DFT results

## Sr3Mg2Au4 (C2/m)
DFT (r2SCAN) results
average QTAIM charge of Sr: 1.38 e
average QTAIM charge of Mg: 1.38 e
average QTAIM charge of Au: -1.73 e

## ScCuSn (P6_3mc)
DFT (r2SCAN) results
average QTAIM charge of Sc: 1.52 e
average QTAIM charge of Cu: -0.68 e
average QTAIM charge of Sn: -0.85 e

## C8H16Br4S2Te (P2_1/c)
r2SCAN+rVV10 results
average QTAIM charge of C: -0.05 e
average QTAIM charge of H: 0.06 e
average QTAIM charge of Te: 1.34 e
average QTAIM charge of S: 0.02 e
average QTAIM charge of Br: -0.48 e

## TbZnPO (R-3m)
DFT (r2SCAN) results
average QTAIM charge of Tb: 2.07 e
average QTAIM charge of Zn: 0.65 e
average QTAIM charge of P: -1.31 e
average QTAIM charge of O: -1.41 e